1. ZnGaInO4 [P2/m], Ga monovacancy (VGa), ordered cations, spin moment of 0 μB in the -1 charge state and 1 μB in the -2 charge state, with the -1 state in a metastable geometry: DD-r2SCAN (remark: one charge is never the lowest (negative U); the same atoms are lower as another defect; a lower electronic state was found) double acceptor level (1−/2−) above Ev 0.17 eV, double acceptor level (1−/2−) below Ec 3.91 eV
2. wurtzite CdSe [P6_3mc], Cu substitutional on Cd (CuCd), under the most favourable growth conditions for the dopant, Δμ_Cu = -0.31 eV and Δμ_Cd = -1.39 eV relative to the elemental phases: r2SCAN+rVV10 with HSE06 band edges + a polaron self-interaction correction (remark: not checked against measurements) defect formation energy at the valence band maximum (q = 0) 0.50 eV, formation energy for EF in the middle of the band gap 0.50 eV
3. zinc-blende SiGe, F-vacancy pair (F_i–V_Si), ordered compound, not a random alloy, M_tot(q = 0) = 1 μB, M_tot(q = -1) = 2 μB: DD-r2SCAN (remark: the same atoms are lower as another defect; the spin is unsure; the carrier changes its orbital on the way; such barriers missed their lab check, and real ones can be far lower) Marcus barrier for electron capture in charge state 0 0.42 eV, Marcus barrier for hole capture in charge state -1 0.45 eV
4. bare Cu(111), reaction RuCp2 → C10H9Ru* + H* (by C-H scission; RuCp2 = bis(cyclopentadienyl)ruthenium) at a full inhibitor layer of 3-hexyne (bound by hexyne → C6H9* + ½ H2; 2.7 per nm²), less one molecule per cell,, 1.48 nm² cell, gas at 10 Pa: transition-state theory on rev-vdW-DF2//r2SCAN+rVV10 (remark: not checked against measurements; an unconfirmed saddle; the inhibitors move aside, over an unknown barrier; with estimated vibrations) Arrhenius activation energy for reaction from the adsorbed state (250 °C) 1.28 eV, log10(k/s⁻¹) from the adsorbed state at 250 °C 0.4, log10 of the rate constant of the reverse reaction in s⁻¹ at 250 °C 5.4, log10 γ (γ = reaction probability per collision) at 250 °C -9.9
5. interstitial In in borosilicate glass at 4 B : 15 Si, defect charge 0, energetically preferred site of each cell, arithmetic mean over cells: DD-PBE0 on r2SCAN geometries (remark: not checked against measurements; the glass is a bond-switching model) solution energy referenced to the isolated In atom 0.02 eV
6. outward diffusion of B at the Rh(111) surface, 1.8 B atoms/nm², from its most stable site 2.15 to 4.3 Å deep to that up to 2.15 Å deep: BEEF-vdW + harmonic transition-state theory on rescaled rev-vdW-DF2 geometries and vibrations (remark: not checked against measurements) lg(k/s⁻¹) at 200 °C -12.5, lg(k/s⁻¹) at 300 °C -8.0, lg(k/s⁻¹) at 400 °C -4.9
7. a-In-Ga-O (cation ratio In:Ga = 3:1), O atom (neighbours In at 2.04 Å (which has 4 O), In at 2.12 Å (5 O), In at 2.22 Å (6 O); 2.57 Å from the defect) at an O vacancy (charge +1; the missing O was bonded to 3 In and 1 Ga; nearest metals Ga at 1.9 Å, In at 2.1 Å, In at 2.4 Å, In at 2.5 Å and In at 3.7 Å): HSE06 on r2SCAN geometries (remark: a learned potential made the glass; this form is never the stable one in HSE06) site-projected s spin magnetisation (PAW sphere) 0.007 electrons, p-electron spin moment of the atom within its PAW sphere 0.063 electrons
8. surface reaction C2H5(a) → CH3(a) + CH2(a) on ZrSi2(021) terminated by Si (cell with c < a < b): harmonic transition-state theory on rev-vdW-DF2 (remark: this method missed its lab check on barriers) log10(kf/s⁻¹) at 200 °C -10.1, log10(kf/s⁻¹) at 300 °C -6.0, log10(kf/s⁻¹) at 400 °C -3.1, log10(k_rev/s⁻¹) at 300 °C, per site at unit coverages -8.1
9. wurtzite GaN [P6_3mc], antisite N on the Ga sublattice (NGa), lowest-energy structure taken separately for each charge: r2SCAN (remark: not checked against measurements) relaxation volume in charge state 0 -5.4 Å^3, biaxial strain coefficient of the formation energy, (001) plane, tensile strain positive, charge state q = 0 313 meV/%, dE_f/dε (uniaxial stress ∥ [100], tensile ε > 0, q = 0) 106 meV/%
10. bare W(110), reaction HfCp2Me2 → Hf(C5H5)2Me* + Me* (HfCp2Me2 = bis(cyclopentadienyl)dimethylhafnium) at a full inhibitor layer of ethanol (bound by EtOH → C2H5O* + ½ H2; 6.7 per nm²), 1.48 nm² cell, gas at 10 Pa: transition-state theory on rev-vdW-DF2//r2SCAN+rVV10 (remark: not checked against measurements; a product has no bond to the surface, and might desorb; its electronic state is in doubt; the inhibitors move aside, over an unknown barrier; with estimated vibrations) log10 of net reaction events per site per second at 150 °C, disregarding competing reactions -40.0, log10 of net reaction events per site per second at 250 °C, disregarding competing reactions -33.1, log10 of net reaction events per site per second at 350 °C, disregarding competing reactions -28.4
11. amorphous mixed oxide of indium, gallium and zinc in the atomic proportions 1:3:2, O atom (bonded to 2 In, 1 Ga and 1 Zn; 3.35 Å from the defect) at interstitial H (charge -1; as H on metal; nearest metals Zn at 1.6 Å, In at 2.1 Å, Ga at 2.4 Å, Ga at 3.1 Å and Ga at 3.2 Å): HSE06 on r2SCAN geometries (remark: such values missed their lab check; a learned potential made the glass; usually not the lowest form at this charge; includes a lasting rearrangement of the glass; the sign means little, as η is near 1) ¹⁷O quadrupole coupling C_Q (eQV_zz/h) 4.04 MHz
12. a shorted capacitor of tetragonal (P4mm) PbTiO3 (001) between VO2-ended SrVO3(001) electrodes, 17 cation planes thick, ending in PbO, cubic perovskite SrVO3 strained to fit the film, abrupt single-domain model, planes counted from the interface that the polarization points away from: r2SCAN+rVV10 (remark: not checked against measurements) average cation Bader charge in cation layer 13 1.43 e, average cation Bader charge in cation layer 14 2.29 e, average cation Bader charge in cation layer 15 1.43 e, average cation Bader charge in cation layer 16 2.28 e, average cation Bader charge in cation layer 17 1.43 e
13. clean (010)-oriented NiSi surface (Pnma convention, b shorter than a and c), reacted Ni(CO)4 (split into C3NiO3 (on Ni and Si) and CO (on Ni)), at a coverage of 0.89/nm²: r2SCAN on r2SCAN+rVV10 geometries (remark: the thin slab distorts; the surface is metastable, as it has a lower form; other products may be lower) work function (WF) of the surface with the adsorbed species 5.01 eV
14. hydrogen diffusion toward the stepped Mo(321) surface from below, from the preferred subsurface site in the top 2.15 Å to the preferred adsorption site, at 1.8 H atoms per nm², without tunneling: r2SCAN+rVV10 + harmonic transition-state theory on rescaled rev-vdW-DF2 geometries and vibrations lg(k/s⁻¹) at 200 °C 12.2, lg(k/s⁻¹) at 300 °C 12.4, lg(k/s⁻¹) at 400 °C 12.6
15. Si(100)-(2×1) with coadsorbed NH2 and H (one pair per dimer, all NH2 along one edge of the dimer row), band of the antisymmetric N-H stretch of NH2 bonded to Si (3 modes per cell) at the reacting site before the step N-H* + SiMe3(NMe2) → N-SiMe3* + HNMe2, simulation cell of 1.2 nm²: r2SCAN+rVV10 intensity-weighted band center in the harmonic approximation 3569 cm-1, Morse-corrected vibrational frequency 3410 cm-1, harmonic band position after H → D exchange 2630 cm-1
16. a-In-Zn-O (cation ratio In:Zn = 5:1), In atom (bonded to 6 O; to 5 O without the defect; 2.65 Å from the defect) at interstitial H (charge +1; as a hydroxyl; nearest metals In at 2.5 Å, In at 2.7 Å, In at 2.8 Å, In at 2.8 Å and In at 2.9 Å): LAK on r2SCAN geometries (remark: such values missed their lab check, which had only other elements; a learned potential made the glass) ¹¹⁵In quadrupolar coupling constant C_Q -293 MHz
17. theta-Al2O3, Al monovacancy (VAl), q = +2, S = 3/2, 4-fold coordinated Al site with a mean O–Al distance of 1.77 Å, approximate C1 symmetry: PBEsol on HSE06 geometries (remark: a lower, rearranged state exists; the state is in doubt; the ground state is unsure) total spin-up minus spin-down population of the Al atoms -0.02 electrons, total spin-up minus spin-down population of the O atoms 3.02 electrons
18. gas-phase reaction [InMe2(NEtMe)]2 → 2 InMe2(NEtMe): a collision-limit estimate on CCSD(T)//PBE0-D3(BJ) (remark: not checked against measurements) maximum possible log10 k∞ at 200 °C, k∞ in s⁻¹ -2.2, maximum possible log10 k∞ at 300 °C, k∞ in s⁻¹ 1.8, maximum possible log10 k∞ at 400 °C, k∞ in s⁻¹ 4.6
19. amorphous In-Ga-Zn oxide (In:Ga:Zn = 2:1:3), Ga atom (neighbours O at 1.81, 1.84 and 1.87 Å; H at 1.58 Å; nearest metal Zn at 2.93 Å; 1.58 Å from the defect) at interstitial H (charge -1; as H on metal; nearest metals Ga at 1.6 Å, Ga at 2.0 Å, Zn at 2.6 Å, Zn at 3.1 Å and In at 3.3 Å): LAK on r2SCAN geometries (remark: such values missed their lab check; a learned potential made the glass; usually not the lowest form at this charge) ⁷¹Ga quadrupole coupling C_Q (eQV_zz/h) 8.5 MHz, EFG tensor asymmetry 0.55
20. wz-CoO(0001) with 5.7 bridging OH nm⁻², as a model of the native oxide on cobalt, reaction [C4H9S]* + MoCl5 → Cl* + [C4H9S]MoCl4 at a full inhibitor layer of butanethiol (bound by BuSH + OH* → C4H9S* + H2O; 5.7 per nm²), less one molecule per cell,, 1.40 nm² supercell, gas pressure 10 Pa: transition-state theory on optB88-vdW//r2SCAN+rVV10 (remark: not checked against measurements; from a constrained structure, not a true saddle; its electronic state is in doubt; the adsorbed precursor is ionized, so this holds only at about one per cell; the top may be a constrained point on the way into the layer; this method nearly closes the oxide's gap; with estimated vibrations) Arrhenius activation energy for reaction from the adsorbed state (400 °C) 1.45 eV, log10(k/s⁻¹) from the adsorbed state at 400 °C 1.3
21. Ta [Im-3m], self-supporting film (orientation (100), thickness 1.82 nm), number of atomic layers N = 11: r2SCAN relaxed interlayer distance between layers 1 and 2 from the top 1.432 Å, relaxed interlayer distance between layers 2 and 3 from the top 1.649 Å, relaxed interlayer distance between layers 3 and 4 from the top 1.699 Å
22. zinc-blende AlP, Cr at an interstitial site (Cr_i), growth conditions chosen to minimise the dopant's formation energy, Cr chemical potential -0.06 eV referenced to the element: r2SCAN with HSE06 band edges (remark: a lower state may be missing; the defect may not keep this charge in a larger cell; an unsure finite-size correction; not checked against measurements) defect formation energy at the valence band maximum (q = +3) 0.30 eV
23. α-Si3N4, Cr substitutional on Si (CrSi), 6c Wyckoff site, 4 N neighbors, mean distance 1.74 Å: DD-RSH-CAM (remark: a charge may not be stable; a further charge may be stable; the carriers may be the host's own; this method missed its lab check) lowest charge state that is stable -4 e
24. bare C54-TiSi2(001), surface Ti atom (bonded to 8 Si, and to S of the adsorbate; level with the adsorbate-free surface's top heavy atom) beside intact adsorbed MeSH, coverage 0.64 per nm²: r2SCAN ΔSCF on r2SCAN+rVV10 geometries (remark: its lab check passed, but had no case like this; the thin slab distorts; the surface is metastable, as it has a lower form; its calibration, in a metal, may not carry over) Ti 2p3/2 BE (vs. EF, one-point calibration to experiment) 453.86 eV
25. diamond(111), with one H on each top C atom, band of the antisymmetric Si-C stretch of CH3 bonded to Si (mixed with the rock of CH3 bonded to Si; 2 modes per cell) at the reacting site after the step C-H* + SiMe3(NMe2) → C-SiMe3* + HNMe2, 0.9 nm² cell: PBEsol (remark: the product may have lower forms) average bond length for the stretching mode 1.902 Å
26. fluorinated monoclinic HfO2(-111), with 18.3 F per nm², reaction Hf* + 4 F* + SiCl4(g) → Hf vacancy + HfF3Cl(g) + SiFCl3(g) at a top Hf atom (originally bonded to already come out onto the surface, 6.3 Å from its site, and has 6 F), in a rebuilt form of the surface, 1.31 nm² cell: HSE06-D3(BJ)//r2SCAN+rVV10 (remark: r2SCAN+rVV10 missed its lab check on which materials etch; the surface has many rebuilt forms, and lower ones may exist; the surface is metastable, as it has a lower form) ΔE_overall per atom removed 2.33 eV
27. gas-phase dissociative ionization e⁻ + InH3(OMe2) → InH2(OMe2) + H⁺ + 2 e⁻: r2SCAN-D4//ωB97X-D3(BJ) (remark: not checked against measurements) thermochemical reaction threshold ΔE(0 K) 16.63 eV
28. gas-phase abstraction Cu(iPr-amd) + Cl → Cu(CH3CH(CH3)NC(CH3)NC(CH3)CH3) + HCl, iPr-amd: N,N'-diisopropylacetamidinate: PBE0-D3(BJ)//ωB97X-D3(BJ) (remark: the same calculation in ωB97M-V missed its lab check on transition metals' reaction enthalpies) enthalpy change of the reaction at 298 K -106.4 kJ mol⁻¹
29. monoclinic (P21/c) HfO2 with Al on 6.25% of the cation sites and Ta on 6.25% of the cation sites, clamped to the polar phase's (001) plane at -2% biaxial strain, in its own lowest orientation, one quasi-random Hf28Al2Ta2O64 cell: r2SCAN+rVV10 theoretical density 10.150 g/cc, effective polar-mode frequency 357 cm-1
30. AlNi [Pm-3m], randomly located nitrogen interstitial defects (N_i), defect-to-lattice-site ratio 2.8:100, frozen ions, orientationally averaged: LDA + Kubo-Greenwood on PBEsol geometries (remark: not checked against measurements) residual electrical resistivity 39.0 uOhm cm, concentration-normalised residual resistivity of the defects 14 μΩ cm per % of sites
31. ScF3(100), fivefold site, reaction ScBr3* → Sc vacancy + ScBr3(g) at a top Sc atom (originally bonded to 5 F), cell area 1.62 nm²: RPBE//r2SCAN+rVV10 (remark: not checked against measurements; a state may be metastable; the vacancy's form may be peculiar to r2SCAN+rVV10) E_des of the etch product 3.02 eV
32. Al(111)/w-Al0.67Sc0.33N(0001)/Al(111) capacitor in short circuit, 8 cation planes thick, ordered alloy with zigzag chains of the rarer cation, fcc Al strained to fit the film, abrupt single-domain model, with 1 N added for each outermost cation at its top interface: r2SCAN+rVV10 (remark: not checked against measurements; an electrode reconstructed) [E(P↑) − E(P↓)]/A 0.84 J m⁻², top-electrode voltage at which both polarization states are equally stable (to first order) -0.42 V